Simulation summary

* Cs4TlInSb4 (Pnma): r2SCAN+rVV10 elastic shear modulus 7 GPa, elastic modulus (E) 19 GPa